Computed values

With HSE06 ΔSCF on r2SCAN geometries, we obtain for the Zr–Mg complex (Zr_Al–Mg_Al) in alpha-aluminum oxide (No. 167) (charge 0, atom: Mg with 6 O at 1.90 to 2.13 Å, part of the defect) (remark: such values missed their lab check, which had only other elements; the frozen core may make Mg's shifts 10 to 20% too large) a Mg 2p XPS chemical shift vs. Mg on the Al site (q = -1) of 0.57 eV.
With PBEsol ΔSCF on r2SCAN geometries, we obtain for Cl on O's site next to Mg on Zr's site in monoclinic ZrO2 (P21/c) (charge +3, on the O site with 3 Zr at 2.05 to 2.16 Å, atom: Mg with 5 O at 1.94 to 2.18 Å and 1 Cl at 2.44 Å, part of the defect) (remark: such values missed their lab check, which had only other elements; the frozen core may make Mg's shifts 10 to 20% too large) a Mg 2p XPS chemical shift vs. Mg on the Zr site (q = -2) of 0.89 eV.